Calculated properties

formula; system; theory; remark; result
the gas-phase reaction AlMe2(NHEt) → AlHMe2 + HN=CHMe; -; ωB97M(2)//PBE0-D3(BJ); not checked against measurements; reaction enthalpy at 298 K 184.5 kJ/mol
gas-phase reaction PH2(NMe2) → PH2 + NMe2; -; a collision-limit estimate on ωB97M-V//PBE0-D3(BJ); not checked against measurements; "log10 of an upper bound on the high-pressure rate constant in s⁻¹ (200 °C) -12.2; log10 of an upper bound on the high-pressure rate constant in s⁻¹ (300 °C) -6.8; log10 of an upper bound on the high-pressure rate constant in s⁻¹ (400 °C) -3.1"
gaseous SeH(CF3)⁺; doublet, cation of: hydrido(trifluoromethyl)selenium; ωB97X-D3(BJ); -; "Se-H distance 1.478 Å; Se-C distance 2.062 Å; C-Se-H angle 92 degrees"
a free-standing (110) film of 8 cation layers cut from monoclinic (P21/c) ZrO2; with 2 × (O replaced by 2 F) on each face per 39 Å² cell; r2SCAN+rVV10; not checked against measurements; "mean bond length of O bound to 3 cations (at the surface) 2.09 Å; mean Bader charge of O bound to 3 cations (at the surface) -1.30 e"
amorphous In-Zn oxide (In:Zn = 1:1); O atom (bonded to 2 In and 2 Zn at 2.02 to 2.17 Å), defect-free, quenched sample 1; r2SCAN with semicore states; "such values missed their lab check; a learned potential made the glass"; quadrupole coupling C_Q of ¹⁷O -2.60 MHz
Si0.5Ge0.5(100)-(2×1), with one H on each dimer atom, after replacing 4.9 H per nm² by Br; removal of one surface atom as GeBr(g), 1.23 nm² cell; r2SCAN+rVV10; "not checked against measurements; an upper bound; one random arrangement of the alloy"; removal energy (at the easiest site found, with any ligands taken from the surface) 5.11 eV
Co→Al substitution (Co in place of Al) at the Σ3 (112)[1-10] symmetric tilt GB in CsCl-structure RuAl; areal solute density 1/0.87 nm⁻²; DFT (r2SCAN); "not checked against measurements; the host has moments that may be an artifact"; "Rice-Wang change in the work of separation per solute atom (negative if embrittling) (solute at its most stable site on either fracture surface) 0.00 eV; change in the work of separation per area (solute at its most stable site on either fracture surface) 0.00 J/m²; free-surface segregation energy from a substitutional site in bulk RuAl (negative if bound) (solute at its most stable site on either fracture surface) -0.17 eV"
gaseous CH; name: methylidyne; binary-encounter-Bethe (BEB) theory on Hartree-Fock orbitals with an ωB97M-V threshold; -; peak total electron-impact ionization cross section 2.53 Å²
polar orthorhombic HfO2 (space group 29) with a cation-site Ce fraction of 18.8%; cell relaxed to zero stress, single Hf26Ce6O64 SQS, all units switched together via the tetragonal structure; r2SCAN+rVV10; -; "mean travel of the anions relative to the cations 0.512 Å; effective charge of an anion over its travel -1.93 e"
one V atom on free-standing graphene with a Stone-Wales defect; -; HSE06+rVV10 on r2SCAN+rVV10 geometries; the same calculation in r2SCAN+rVV10 missed its lab check; "binding energy (at its deepest site, against the free atom, positive if bound) 1.99 eV; energy relative to the free atom (at the transition state for passing through) 1.55 eV; energy relative to an adatom on the pristine sheet (at its deepest site) -1.23 eV; energy relative to an adatom on the pristine sheet (at the transition state for passing through) 2.31 eV"
the gas-phase dissociative ionization e⁻ + BaF2 → BaF⁺ + F + 2 e⁻; -; B2GP-PLYP-D3(BJ)//ωB97X-D3(BJ); not checked against measurements; thermochemical threshold energy at 0 K 10.74 eV
reaction YCl2(SH)(g) → YCl(SH)(g) + Cl(g); -; ωB97M-V//ωB97X-D3(BJ); not checked against measurements; bond dissociation energy at 0 K 5.42 eV